## GeHgO6Te [P312]
r2SCAN results
me*: 0.22 m0

## CaCl2SSr [P2/m]
HSE06 results
me*: 0.67 m0

## F4La2Se2Sr [I4/mmm]
OFR2 results
me*: 0.54 m0

## C18H4F4N4S4 [P-1]
HSE06+D3 results
remark: doubtful
me*: 2.68 m0

## O4Ru [C2/c], biaxial ε∥ = -1%, (001) plane
r2SCAN+rVV10 results
me*: 2.43 m0

## Ga2Te5 [C2/c]
HLE16 results
remark: doubtful
me*: 0.78 m0

## GaIn7S4Se4 [P3m1], uniaxial strain ∥ [0001]: -1.5%
r2SCAN+D3(BJ) results
me*: 0.17 m0

## Bi4O9Y2 [C2/m]
EV93 results
me*: 1.15 m0